{"compound": "CoV2S4", "space_group": "C2/m", "system": "(1 0 0) surface, terminated by a half layer of Co, with S beneath", "method": "r²SCAN", "surface energy [J/m^2]": 0.75}
{"compound": "ScAlTeO6", "space_group": "P-31c", "system": "(10-12) surface, terminated by 2 O, with 2 O and AlTe beneath", "method": "r²SCAN", "surface energy [J/m^2]": 1.32}
{"compound": "SrZn2As2", "space_group": "P-3m1", "system": "(10-12) surface, terminated by a half layer of Sr, with Zn beneath", "method": "r²SCAN", "surface energy [J/m^2]": 0.69}
{"compound": "Ba6Fe8S15", "space_group": "I4/m", "system": "(1 0 0) surface, terminated by a half layer of Ba, with 2 S beneath", "method": "r²SCAN", "surface energy [J/m^2]": 0.67}
{"compound": "Au2InSn", "space_group": "Pmmn", "system": "(010) surface, ending in half a plane of InSn over 2 Au", "method": "r²SCAN", "surface energy [J/m^2]": 1.00}
{"compound": "GaAlP2", "space_group": "I-42d", "system": "(001) surface, ending in half a plane of P over GaAl", "method": "r²SCAN", "surface energy [J/m^2]": 1.37}
{"compound": "Cu2GaCrO4", "space_group": "P-3m1", "system": "(01-11) surface, terminated by a half layer of O, with a half layer of CuO, a half layer of Ga, a half layer of CuO, a half layer of O and Cr beneath", "method": "r2SCAN+U", "surface energy [J/m^2]": 1.42}
{"compound": "hcp magnesium", "system": "(10-10) surface, Mg-terminated, with Mg beneath", "observed": "Mg (P63/mmc): mean surface energy 0.79 J/m²", "method": "r²SCAN", "surface energy [J/m^2]": 0.70}